Mg₂Pb, (110) surface slab, about 10 Å thick, with Si for the outermost Pb / HSE03 (remark: doubtful: the step to a band edge, which was taken from another method's bands, may not hold here) / work function 3.5 eV
SrZn₂Ag (space group P4/mmm, tetragonal), (1 1 0) slab, 12.1 Å film / RPBE / density of states within about 0.2 eV of the Fermi level 0.500 states/eV per atom
fcc Ti, (0 0 1) slab, 6.2 Å film / PET-OMat-S (machine-learned potential) / surface energy 1.4 J/m2; vs expt.: Ti (phase not stated): mean surface energy = 1.7 J/m² (high temperature, printed temperature unit doubtful)
CuAl₂SiN₄ (space group P-6m2, hexagonal), (11-20) slab, 6.3 Å film / PET-MAD-S 1.6 (machine-learned potential) / surface energy 1.8 J/m2